First-principles data

formula; symmetry; system; theory; remark; result
tin(II) oxysulfate; P-421c; Cu_i; DFT-HSE06; -; "(+/2+) CTL above the VBM 1.08 eV; (+/2+) CTL below the CBM 3.52 eV; (−/+) CTL above the VBM 3.07 eV; (−/+) CTL below the CBM 1.52 eV"
K2Na4Be2O5; P42/mnm; Mg on Na's site, site 4e at 0 0 0.23; DD-RSH-CAM; further charges may be stable; "(0/+) CTL above the VBM 6.48 eV; (0/+) CTL below the CBM 0.14 eV"
AlGaN2; I-42d; H_i; DFT-HSE06; -; "(−/+) CTL above the VBM 2.97 eV; (−/+) CTL below the CBM 1.26 eV"
AlBeLa3S7; P63; Si_Al; DFT-HSE06; further charges may be stable; "(−/+) CTL above the VBM 1.78 eV; (−/+) CTL below the CBM 1.23 eV"